Calculated properties

r2SCAN meta-GGA run on Zn6ZrMg2 (space group P6/mmm) finished: interband imaginary permittivity ε″ at 3 eV = 17, interband imaginary permittivity ε″ at 5 eV = 5.2
r2SCAN meta-GGA run on Sn5MgCa (space group Cmmm) finished: interband imaginary permittivity ε″ at 0.5 eV = 118, interband imaginary permittivity ε″ at 0.75 eV = 65, interband imaginary permittivity ε″ at 1 eV = 50, interband imaginary permittivity ε″ at 1.25 eV = 49, interband imaginary permittivity ε″ at 1.5 eV = 36, interband imaginary permittivity ε″ at 2 eV = 23
r2SCAN meta-GGA run on BiAu5 (space group Cmmm) finished: interband imaginary permittivity ε″ at 3 eV = 9.5, interband imaginary permittivity ε″ at 5 eV = 5.9
r2SCAN meta-GGA run on W3Ta (space group R-3m) finished: interband imaginary permittivity ε″ at 0.5 eV = 57, interband imaginary permittivity ε″ at 0.75 eV = 33, interband imaginary permittivity ε″ at 1 eV = 31, interband imaginary permittivity ε″ at 1.25 eV = 32, interband imaginary permittivity ε″ at 1.5 eV = 31, interband imaginary permittivity ε″ at 2 eV = 24